a-Al2O3/a-InGaZnO4 interface with a nearby oxygen vacancy, 2.5 Å into the amorphous InGaZnO4 from interface 2, total charge +2, reaction: H in the O vacancy + H on a nearby anion → the vacancy + H2
functional: r²SCAN + harmonic transition-state theory
remark: one path at one site in one model; an end point may not be fully relaxed; the reactants have a lower arrangement; only H's modes are counted; no tunnelling; not checked against measurements
k_f,H/k_f,D at 125 °C: 2.5
k_f,H/k_f,D at 400 °C: 1.9

oxygen vacancy (V_O) in the vicinity of the Al2O3/GaN(0001) interface, 4.8 Å into the amorphous Al2O3 from interface 1, the Ga face, (0001), of GaN against Al2O3, total charge +1, reaction: H in the O vacancy → the vacancy + H on a nearby anion
functional: r²SCAN + harmonic transition-state theory
remark: one path at one site in one model; only H's modes are counted; no tunnelling; not checked against measurements
k_f,H/k_f,D at 125 °C: 2.0
k_f,H/k_f,D at 400 °C: 1.6
reverse H/D kinetic isotope effect at 125 °C: 4.2
reverse H/D kinetic isotope effect at 400 °C: 2.5

oxygen atom at a regular site near the amorphous HfO2/amorphous InGaZn4O7 interface, 1.8 Å into the amorphous HfO2 from interface 1, total charge +1, reaction: O-H → H on another O, sought towards the channel's middle
functional: r²SCAN + harmonic transition-state theory
remark: one path at one site in one model; only H's modes are counted, with one too many at the saddle; no tunnelling; not checked against measurements
k_f,H/k_f,D at 125 °C: 1.5
k_f,H/k_f,D at 400 °C: 1.3
reverse H/D kinetic isotope effect at 125 °C: 1.3
reverse H/D kinetic isotope effect at 400 °C: 1.2

dangling bond on an As atom bonded to one Al, one Ga and one In, near the interface of Al2O3 with As-terminated In0.5Ga0.5As(001), 1.1 Å into the In0.5Ga0.5As from interface 1, the upper As-terminated (001) face of In0.5Ga0.5As against Al2O3, total charge 0, reaction: As-H → bare As + H in a nearby bond
functional: r²SCAN + harmonic transition-state theory
remark: one path at one site in one model; the bonds that change differ from those named; only H's modes are counted; no tunnelling; not checked against measurements
k_f,H/k_f,D at 125 °C: 2.7
k_f,H/k_f,D at 400 °C: 1.9
reverse H/D kinetic isotope effect at 125 °C: 2.6
reverse H/D kinetic isotope effect at 400 °C: 1.9